r2SCAN molecular dynamics gives one impact of a neutral 35 eV Ar atom on amorphous SiO2 with fluorine, reconstructed (incident along the normal, aimed at a point 0.1 Å from the highest atom, which is F, on a line that passes 0.10 Å from F 0.8 Å above the top and 1.02 Å from Si 0.4 Å below the top, slab at 0 K, depths below the host's highest atom, negative above it) (remark: the total energy wasn't well conserved; one trajectory, not a mean; a learned potential made the glass) an E_kin,proj(t = 1 fs) of 35.00 eV, an E_kin,proj(t = 6 fs) of 34.85 eV, an E_kin,proj(t = 11 fs) of 32.74 eV, an E_kin,proj(t = 16.6 fs) of 18.70 eV, an E_kin,proj(t = 18 fs) of 13.84 eV and an E_kin,proj(t = 30.6 fs) of 1.39 eV.